When CH3CH(CH3)O(a) → CH3C(CH3)O(a) + H(a) on the Ru(0001) facet is calculated with RPBE//rev-vdW-DF2, the activation energy (Ea) relative to the adsorbed reactant state is 0.96 eV.